First-principles data

formula	space group	case	theory	result
SnSi$_{8}$C	R3m	external pressure of 9 GPa	revTPSS	density of states within about 0.2 eV of the Fermi energy 0.171 states/eV per atom
Cu$_{5}$AuSn$_{2}$	Amm2	-	LAK	density of states within about 0.2 eV of the Fermi energy 0.247 states/eV per atom
AlAs2GaN4	I-4	on the lattice of AlIn2GaN4	WC	calculated energy gap 0.00 eV
Hf$_{3}$Ni$_{3}$Ge$_{2}$Si	P$\bar{6}$2m	+1.2% (10$\bar{1}$0) biaxial strain	vdW-DF-cx	density of states within about 0.2 eV of the Fermi energy 0.514 states/eV per atom
Mg$_{4}$CuO$_{5}$	I4/m	-	MACE-MPA-0 (machine-learned potential)	frequency of the lowest Γ-point optical mode (negative values denote imaginary frequencies) 185.0 cm⁻¹
SbAl$_{3}$N$_{2}$P$_{2}$	P3m1	-	PET-OMat-S (machine-learned potential)	E$_{form}$ -0.41 eV per atom
Fe$_{6}$GaCd	P4/mmm	lattice parameters set to Fe$_{6}$GaIn values	PBEsol	single-crystal elastic constant C13 154.6 GPa; single-crystal elastic constant C33 176.2 GPa; single-crystal elastic constant C44 122.1 GPa; highest spin moment of any atom 2.556 Bohr magnetons; VRH Poisson's ratio 0.351
TiAgPtAl	I$\bar{4}$m2	-	r2SCAN	density of states within about 0.2 eV of the Fermi energy 0.391 states/eV per atom; Fermi-surface average of v$_{F}$ 2.901 10⁵ m/s